{"formula": "stannite Cu2MnSnSe4", "sg": "I-42m", "case": "+1% biaxial strain in the (001) plane", "xc": "optB88-vdW", "calculated energy gap [eV]": 0.00, "expt.": "unstrained Cu2MnSnSe4 (kesterite, I-4): band gap = 0.88 eV (direct)"}